DFT results

## a-In-Ga-O (cation ratio In:Ga = 1:2), Ga atom (bonded to 4 O; 2.21 Å from the defect) at interstitial H (charge +1; as a hydroxyl; nearest metals Ga at 2.2 Å, Ga at 2.4 Å, Ga at 2.7 Å, Ga at 2.7 Å and Ga at 2.8 Å)
HSE06 on r2SCAN geometries results
remark: such values missed their lab check; a learned potential made the glass; includes a lasting rearrangement of the glass
quadrupole coupling C_Q of ⁷¹Ga: -16.3 MHz

## amorphous indium gallium zinc oxide with an atomic ratio of In:Ga:Zn = 1:1:2, Ga atom (bonded to 4 O; 3.70 Å from the defect) at an O vacancy (charge +2; the missing O was bonded to 2 Ga and 1 Zn; nearest metals Zn at 2.6 Å, Ga at 2.9 Å, Ga at 3.0 Å, Zn at 3.1 Å and Zn at 3.2 Å)
r²SCAN results
remark: such values missed their lab check; a learned potential made the glass; includes a lasting rearrangement of the glass; the sign means little, as η is near 1
quadrupole coupling C_Q of ⁷¹Ga: -21.5 MHz
field-gradient asymmetry η: 0.92

## amorphous In-Ga-Zn oxide (In:Ga:Zn = 3:2:1), Ga atom (bonded to 5 O; 2.69 Å from the defect) at interstitial H (charge +1; as a hydroxyl; nearest metals Ga at 2.4 Å, In at 2.6 Å, Ga at 2.7 Å, Ga at 2.7 Å and In at 3.2 Å)
HSE06 on r2SCAN geometries results
remark: such values missed their lab check; a learned potential made the glass
quadrupole coupling C_Q of ⁷¹Ga: 17.2 MHz

## amorphous indium gallium zinc oxide with an atomic ratio of In:Ga:Zn = 2:3:1, Ga atom (bonded to 4 O; 3.39 Å from the defect) at an O vacancy holding one H (charge -1; as H on metal; the missing O was bonded to 2 In, 1 Ga and 1 Zn; nearest metals In at 1.7 Å, Zn at 2.2 Å, Ga at 2.3 Å, In at 3.1 Å and Ga at 3.4 Å)
LAK on r2SCAN geometries results
remark: such values missed their lab check; a learned potential made the glass; it may ionize in a larger cell; metals trap two of the electrons, and in HSE06 such forms are almost never as stable as charge +1
quadrupole coupling C_Q of ⁷¹Ga: 10.1 MHz

## amorphous Ga₂O₃ (a-Ga₂O₃), Ga atom (bonded to 5 O; 3.48 Å from the defect) at an O vacancy (charge +2; the missing O was bonded to 3 Ga; nearest metals Ga at 1.9 Å, Ga at 2.1 Å, Ga at 2.4 Å, Ga at 3.5 Å and Ga at 3.5 Å)
LAK on r2SCAN geometries results
remark: such values missed their lab check; a learned potential made the glass
quadrupole coupling C_Q of ⁷¹Ga: 15.8 MHz

## a-Ga-Zn-O (cation ratio Ga:Zn = 2:1), Ga atom (bonded to 4 O; 3.73 Å from the defect) at interstitial H (charge -1; as H on metal; nearest metals Ga at 1.5 Å, Ga at 2.6 Å, Ga at 2.8 Å, Ga at 3.1 Å and Zn at 3.1 Å)
r²SCAN results
remark: such values missed their lab check; a learned potential made the glass; usually not the lowest form at this charge; includes a lasting rearrangement of the glass
quadrupole coupling C_Q of ⁷¹Ga: 16.0 MHz
field-gradient asymmetry η: 0.57

## a-Ga-Zn-O (cation ratio Ga:Zn = 1:1), Ga atom (bonded to 4 O at 1.81 to 1.87 Å) (the highest in coupling of 3 such), defect-free, quenched sample 8
r²SCAN results
remark: such values missed their lab check; a learned potential made the glass
quadrupole coupling C_Q of ⁷¹Ga: 14.8 MHz
field-gradient asymmetry η: 0.57

## a-In-Ga-O (cation ratio In:Ga = 1:5), Ga atom (bonded to 4 O; 3.64 Å from the defect) at an O vacancy holding one H (charge +1; as H on metal; the missing O was bonded to 3 Ga; nearest metals Ga at 1.8 Å, Ga at 1.9 Å, Ga at 2.2 Å, Ga at 3.6 Å and Ga at 3.8 Å)
r²SCAN results
remark: such values missed their lab check; a learned potential made the glass
quadrupole coupling C_Q of ⁷¹Ga: -20.3 MHz
field-gradient asymmetry η: 0.27

## amorphous indium gallium zinc oxide with an atomic ratio of In:Ga:Zn = 1:4:1, Ga atom (bonded to 4 O; 3.48 Å from the defect) at an O vacancy (charge 0; the missing O was bonded to 1 In and 2 Ga; nearest metals Ga at 1.8 Å, In at 1.8 Å, Ga at 2.6 Å, Ga at 3.3 Å and Ga at 3.3 Å)
LAK on r2SCAN geometries results
remark: such values missed their lab check; a learned potential made the glass
quadrupole coupling C_Q of ⁷¹Ga: 13.9 MHz

## a-Ga-Zn-O (cation ratio Ga:Zn = 5:1), Ga atom (bonded to 4 O; 2.71 Å from the defect) at an O vacancy (charge +2; the missing O was bonded to 3 Ga; nearest metals Ga at 2.0 Å, Ga at 2.1 Å, Ga at 2.7 Å, Ga at 2.7 Å and Zn at 3.2 Å)
r²SCAN results
remark: such values missed their lab check; a learned potential made the glass
quadrupole coupling C_Q of ⁷¹Ga: -27.0 MHz
field-gradient asymmetry η: 0.23

## a-In-Ga-O (cation ratio In:Ga = 1:1), Ga atom (bonded to 4 O at 1.82 to 1.90 Å), defect-free, quenched sample 7
r²SCAN results
remark: such values missed their lab check; a learned potential made the glass
quadrupole coupling C_Q of ⁷¹Ga: -14.4 MHz
field-gradient asymmetry η: 0.79

## a-In-Ga-O (cation ratio In:Ga = 2:1), Ga atom (with a share of the trapped electrons; neighbours O at 1.87, 1.95 and 1.97 Å; nearest metal In at 2.65 Å; 1.81 Å from the defect) at an O vacancy holding one H (charge -1; as H on metal; the missing O was bonded to 2 In and 1 Ga; nearest metals In at 1.6 Å, Ga at 1.8 Å, In at 2.2 Å, In at 3.5 Å and In at 3.5 Å)
HSE06 on r2SCAN geometries results
remark: such values missed their lab check; a learned potential made the glass; it may ionize in a larger cell; metals trap two of the electrons, and in HSE06 such forms are almost never as stable as charge +1
quadrupole coupling C_Q of ⁷¹Ga: 18.5 MHz
field-gradient asymmetry η: 0.27